Computed values

Calculations on the CH3NCH2 adsorbate on the Al/Ir-terminated IrAl(110) facet with RPBE//rev-vdW-DF2 (remark: the same calculation in rev-vdW-DF2 missed its lab check) yield an adsorption energy (negative if bound) of -0.65 eV and a formation energy (against CH4(g), NH3(g) and H2(g)) of 2.67 eV. With r²SCAN+rVV10, we obtain for free-standing Al2O3(001) (θ parent phase, C2/m, thickness of 6 cation layers) (indexed on a 11.8 × 2.9 × 5.6 Å cell, 2×1 cell, with 1 × (O added as a peroxide) on each face per 34 Å² cell) (remark: not checked against measurements; the k-mesh can miss a band edge) an electron affinity (from the bulk band edge, mean of both faces) of 2.03 eV. Calculations on an O atom (in CO; bonded to C) of reacted Cr(CO)6 (split into C5CrO5 (on Al and Ru) and CO (on Al and Ru)) on clean RuAl(110) (coverage 1.00 × 10¹⁴ cm⁻²) with r²SCAN+rVV10 (remark: other products may be lower) yield a bond length O-C of 1.18 Å and a height above the adsorbate-free surface's top heavy atom of 2.6 Å. With r²SCAN, we obtain for an O atom (bonded to 3 In and 1 Zn; 2.61 Å from the defect) at an O vacancy holding one H (charge +1; as H on metal; the missing O was bonded to 4 In; nearest metals In at 2.2 Å, In at 2.3 Å, In at 2.5 Å, In at 2.7 Å and Zn at 2.9 Å) in amorphous In-Zn oxide (In:Zn = 5:1) (remark: such values missed their lab check; a learned potential made the glass) a quadrupole coupling C_Q of ¹⁷O of -1.42 MHz and a field-gradient asymmetry η of 0.63. With CCSD(T)//ωB97X-D3(BJ), we obtain for the gas-phase ion-pair formation e⁻ + AsH2(NH2) → AsH2⁺ + NH2⁻ + e⁻ (remark: not checked against measurements) a thermochemical threshold energy at 0 K of 11.31 eV. Calculations on trivalent Si center back-bonded to two Si atoms and one O atom near the interface of Si(001)/SiO2/HfO2 (0.5 Å into the Si from interface 4, the lower (001) face of Si against SiO2, total charge 0, reaction: Si-H + NH3 → Si-NH2 + H2) with HSE (remark: one path at one site in one model; the products have a lower arrangement; not checked against measurements) yield a reverse barrier of 1.02 eV. With r²SCAN+rVV10, we obtain for an unsupported 6-cation-layer (001) slab cleaved from ferroelectric o-HfO2 (Pca21) (polar axis: c, substitution: O → NH, number per face per cell: 2, cell area: 26 Å², face labels: by as-cut polarization) (remark: not checked against measurements; the film left that phase as it relaxed, and what it became depends on the search) an effective coordination number in cation layer 1 (counted from the polarization's positive face) of 4.8, an effective coordination number in cation layer 2 (counted from the polarization's positive face) of 6.7, an effective coordination number in cation layer 3 (counted from the polarization's positive face) of 6.7, an effective coordination number in cation layer 4 (counted from the polarization's positive face) of 6.7, an effective coordination number in cation layer 5 (counted from the polarization's positive face) of 6.7 and an effective coordination number in cation layer 6 (counted from the polarization's positive face) of 4.8. With HSE, we obtain for the point defect O_i in monoclinic HZO (Pc) (polar orthorhombic phase, Hf and Zr in alternate (001) planes, charge -1, spin 1/2, about C1 symmetry, nucleus: Zr with 8 O at 2.07 to 2.51 Å, 2.11 Å from the atom with the most spin) (remark: this charge is never the stable one; the isotropic part lacks core polarization) an axial ⁹¹Zr hyperfine coupling b (A∥ = a + 2b) of -0.82 MHz. With ωB97M-V//r²SCAN+rVV10, we obtain for a full inhibitor layer of bis(dimethylamino)dimethylsilane (bound by SiMe2(NMe2)2 + 2 H* → SiC4H13N* + C2H7N) on a-WO3 with 4.1 OH/nm² (W native oxide model) (2.0 molecules per nm² in a 1.46 nm² surface cell) (remark: r2SCAN+rVV10 missed its lab check on layers' densities and losses; one patch of a glass that a learned potential made; the first product reacted further) a mean reaction energy per molecule of -1.43 eV and a reaction energy of putting back the most weakly held molecule of -0.95 eV. Calculations on cubic tantalum (Im-3m) (uniaxial deformation normal to the (100) planes, Poisson effect suppressed) with r²SCAN yield a volume change (at 1.2% tensile strain) of 1.2 %, a volume change (at 3% tensile strain) of 3.0 %, a volume change (at 6% tensile strain) of 6.0 %, a volume change (at 9% tensile strain) of 9.0 %, a volume change (at 12% tensile strain) of 12.0 % and a volume change (at 15% tensile strain) of 15.0 %. With r²SCAN, we obtain for (111) cleavage through a layer of substitutional Ta on Cu sites in cubic copper (Fm-3m) (4.52 Ta atoms/nm² (1 per 4 primitive surface cells), charge-neutral supercell, cleaved between atomic layers 2.06 Å apart) a rigid separation energy (at a rigid opening of 0.25 Å) of 0.288 J/m², a rigid separation energy (at a rigid opening of 0.45 Å) of 0.719 J/m², a rigid separation energy (at a rigid opening of 0.49 Å) of 0.810 J/m², a rigid separation energy (at a rigid opening of 0.65 Å) of 1.172 J/m², a rigid separation energy (at a rigid opening of 0.9 Å) of 1.681 J/m² and a rigid separation energy (at a rigid opening of 1.4 Å) of 2.412 J/m². With PBEsol + Landauer transport, we obtain for S at the Σ3 (112)[1-10] symmetric tilt grain boundary (coherent twin) in bcc Mo (substituting for Mo, 2.74 solute atoms per nm²) (remark: the same calculation in r2SCAN missed its lab check on pure metals' clean boundaries; may not be converged) a specific resistance added to the clean boundary's of 0.216 fΩ m², a specific resistance of 0.864 fΩ m², a mean electron reflection probability of 51.7 % and a Landauer conductance per area of 0.5984 ×10¹⁵ S/m². With r²SCAN-D4/SMD//B3LYP-D4 with 12 explicit outer waters, we obtain for [SeO2(OH)2] = [SeO3(OH)]⁻ + H⁺ in aqueous solution (remark: the same calculation in ωB97M-V/SMD missed its lab check; the method's mean absolute error on like measurements is 2.6 log units; a structure keeps a stray imaginary mode; a species often fell apart among outer waters) a pKa at 25 °C of -3.3. Calculations on the gas-phase electron-impact dissociative ionization e + Ni(C2H4)(CO) → Ni(CO)⁺ + C2H4 + 2e with CCSD(T)//ωB97X-D3(BJ) (remark: not checked against measurements; a large triples correction) yield a thermochemical threshold energy at 0 K of 9.50 eV. With transition-state theory on optB88-vdW//r²SCAN+rVV10, we obtain for Si2Cl6 adsorbed on methylated a-SiO2 (SiOCH model) with 2.8 Si-CH3 and 1.4 OH per nm² (1.45 nm² surface unit cell) (remark: not checked against measurements; one patch of a glass that a learned potential made; the slab may have a lower form) a Arrhenius activation energy of molecular desorption (250 °C) of 0.63 eV, a log10 of the rate constant of molecular desorption in s⁻¹ (150 °C) of 9.3, a log10 of the rate constant of molecular desorption in s⁻¹ (250 °C) of 10.7, a log10 of the rate constant of molecular desorption in s⁻¹ (350 °C) of 11.7 and a log10 of the rate constant of molecular desorption in s⁻¹ (450 °C) of 12.4. Calculations on an O atom (neighbours Ga at 1.87 Å (which has 4 O), In at 2.06 Å (4 O), Zn at 2.14 Å (4 O); 2.46 Å from the defect) at an O vacancy (charge +2; the missing O was bonded to 2 Ga and 1 Zn; nearest metals Zn at 1.7 Å, Ga at 2.6 Å, Ga at 2.8 Å, Ga at 3.6 Å and Ga at 3.7 Å) in amorphous InGaZnO4 of low density (5.24 g/cm³) (1 eV broadening, energy scale calibrated to ZnO's measured peak) with r²SCAN with half a core hole (remark: not checked against measurements; a learned potential made the glass; includes a lasting rearrangement of the glass) yield a peak cross-section of the O K-edge absorption (1st of 2 peaks) of 1.26 Mb and a peak cross-section of the O K-edge absorption (2nd of 2 peaks) of 0.50 Mb.